Simulation summary

[r2SCAN+D3(BJ)] As2S3O2 (C2/c, #15) (remark: doubtful): DOS within ~0.4 eV of EF = 0.246 states/eV per atom
[PBEsol+SOC] MgNi2Te3 (P6322, #182), +1.6% biaxial strain in the (0001) plane: DOS within ~0.4 eV of EF = 0.610 states/eV per atom, energy difference ΔE with respect to the unstrained lattice = 3.630 meV atom⁻¹, ⟨σ∥⟩ (tension positive) = 1.847 GPa
[DFT-r2SCAN] CrRhNi2 (F222, #22), -1.2% biaxial strain in the (001) plane (remark: doubtful): DOS within ~0.4 eV of EF = 1.126 states/eV per atom, largest single-site spin moment (m_max) = 2.678 Bohr magnetons, ⟨σ∥⟩ (tension positive) = -3.793 GPa
[WC] In2Al4N3Sb3 (P3m1, #156): DOS within ~0.4 eV of EF = 0.350 states/eV per atom
[DFT-PBEsol] IrWO4 (I41md), +1.6% uniaxial strain along [100]: DOS within ~0.4 eV of EF = 0.531 states/eV per atom, energy difference ΔE with respect to the unstrained lattice = 2.047 meV atom⁻¹, σ (uniaxial, tension positive) = 3.389 GPa
[DFT-PBEsol] NbCo6Ti5 (Cmmm), at 2 GPa (remark: doubtful: the average over energy may be far from the value at the Fermi level itself, and can even change the other way): DOS within ~0.4 eV of EF = 1.161 states/eV per atom
[DFT-PBEsol] Au3InSb2 (Cmcm): DOS within ~0.4 eV of EF = 0.368 states/eV per atom
[HSEsol] FeCo4Pt6Rh (Pmm2, #25): DOS within ~0.4 eV of EF = 0.468 states/eV per atom, spin polarisation in the vicinity of the Fermi level = -35.88 %, largest single-site spin moment (m_max) = 3.569 Bohr magnetons
[DFT-PBEsol] Cd2Ga2Sn3 (P-1): DOS within ~0.4 eV of EF = 0.426 states/eV per atom, energy relative to the P-1 ordering with 50% unlike pairs = 0.003 meV atom⁻¹
[revTPSS] Hf3PtS4Te4 (P2/m, #10): DOS within ~0.4 eV of EF = 0.284 states/eV per atom
[DFT-r2SCAN] Ba2SrCu3In9 (Fmm2, #42), on the lattice of Ba2SrAu3In9: DOS within ~0.4 eV of EF = 0.430 states/eV per atom
[DFT (LDA)] ordered Sn0.5Si4.5C (P3m1, #156): DOS within ~0.4 eV of EF = 0.150 states/eV per atom